r2SCAN+rVV10 predicts that perovskite BaZrO3 with 1 Y for Zr and 1 Ta for Zr in 8 formula units (lowest arrangement found, stress-free, space group P4/m) (remark: not checked against measurements) has a mean bond length of Y of 2.210 Å, a shortest bond of Y of 2.190 Å, an effective coordination number of Y of 6, a largest displacement of Y from its ideal site of 0.00 Å and a largest displacement of O from its ideal site of 0.30 Å.